First-principles data

formula; system; method; remark; core-level C 1s binding-energy shift (relative to C bonded to 3 H and Al in gaseous AlMe3) [eV]
amorphous Al2O3 with 7.2 OH groups/nm²; "C atom (in C2H6Al; bonded to 3 H and Al; one of 2 alike) of reacted AlMe3 (split into C2H6Al (on O) and CH3 (on Al)), adsorbate coverage of 0.90 per nm²"; PBEsol ΔSCF on r2SCAN+rVV10 geometries; "not checked against measurements; one small patch, and a learned potential made the glass; the surface is metastable, as it has a lower form; other products may be lower"; -1.45